Crystal & Space group & System & measured & Method & Result \\
\hline
ScGe2SbTe5 & P3m1 & -0.5% biaxial strain in the (10-10) plane & - & DFT (LDA) & hole mass (harmonic mean over directions) 0.101 m_e \\
indium telluride (InTe2) & P-3m1, no. 164 & (001) biaxial strain, ε = +2% & - & DFT-PBE & lattice constant a 4.470 Å; lattice constant c 5.427 Å; density 6.542 g/cm³; mean distance to the nearest neighbour 3.045 Å; shortest distance from In to its first shell of neighbours 3.045 Å; longest distance from In to its first shell of neighbours 3.045 Å \\
Co3Cu & P4/mmm & - & - & EAM (force field) & elastic constant C44 95.51 GPa; Poisson's ratio (Hill average) 0.329; longitudinal speed of sound in a polycrystal 5.216 km/s; transverse speed of sound in a polycrystal 2.634 km/s; elastic Debye temperature 391.6 K \\
Si8C7Ge & Pm & +2.4% uniaxial strain along [001] & - & DFT-r2SCAN & longest distance from Ge to its first shell of neighbours 2.259 Å; mean transverse strain -0.390 % \\
rhodium telluride (RhTe) & P6_3mc, no. 186 & - & - & DFT-PBEsol & density of states within about 0.2 eV of the Fermi level 0.633 states/eV per atom; shear modulus (Hill average) 11.56 GPa; Young's modulus (Hill average) 32.87 GPa; energy relative to the P63/mmc structure 294.5 meV/atom \\
Cu4Cl3Br & P3m1, no. 156 & uniaxially strained by +1.2% along [1-100] & - & GFN1-xTB (tight binding) & calculated smallest direct gap 1.805 eV \\
lithium silver chloride (Li2AgCl3) & Immm, no. 71 & (100) biaxial strain, ε = +2.4% & - & GW (G₀W₀@PBE) & calculated band gap 4.50 eV \\
lanthanum chloride (LaCl3) & P6_3/m, no. 176 & in the LaBr3 lattice & LaCl3 (hexagonal, P63/m): band gap 7.0 eV (single crystal, Ce-doped) & revPBE & calculated smallest direct gap 3.321 eV \\